With r2SCAN, we obtain for F6 Fr1 Rh1(11-20) surface (R-3) (film 8.0 angstroms in thickness) an electron affinity of 7.36 eV.

With HSEsol, we obtain for O3 Sr1 V1(010) surface (P21/m) (film 4.0 angstroms in thickness) an electron affinity of 1.30 eV.